First-principles data

When amorphous Si88B12 oxynitride with 80% N is calculated with r2SCAN+rVV10 (remark: a learned potential made the glass), the ρ is 2.944 g/cc, the modulus of elasticity in tension is 236.558 GPa, the mean coordination of the cations is 3.920, the average bond length d_avg is 1.699 angstrom and the formation energy per atom is -1.367 eV/atom.